{"formula": "Cu₂CaGeS₄", "sg": "I4̄2m", "xc": "SG4", "mean electron effective mass [electron masses]": 0.22}
{"formula": "In₂HgCu₂S₅", "sg": "Cm", "xc": "HSE", "mean electron effective mass [electron masses]": 0.12}